DFT results

| crystal | case | functional | result |
|---|---|---|---|
| monoclinic Ga2O3 | N_O-Li_i complex, charge +1, spin 1/2, on the O site with 3 Ga at a mean 1.87 Å, about C1 symmetry, nucleus: Ga with 4 O at 1.82 to 1.88 Å, 3.41 Å from the atom with the most spin | r²SCAN on HSE06 geometries | nuclear quadrupole coupling constant (NQCC) of gallium-69 17.2 MHz; net unpaired spin inside the atomic Voronoi polyhedron -0.001 electrons |
| wurtzite GaN | Cd_Ga-In_Ga complex, charge +1, spin 1, about C1 symmetry, nucleus: Ga with 4 N at 1.93 to 1.95 Å, 5.19 Å from the atom with the most spin | DFT-HSE06 | nuclear quadrupole coupling constant (NQCC) of gallium-69 12.7 MHz; nuclear quadrupole coupling asymmetry η 0.41; net unpaired spin inside the atomic Voronoi polyhedron -0.003 electrons; spin-up minus spin-down s occupation in the atom's PAW sphere -0.005 electrons; p-orbital spin population in the atom's PAW sphere -0.006 electrons; atomic d spin population ρd (PAW sphere) 0.009 electrons |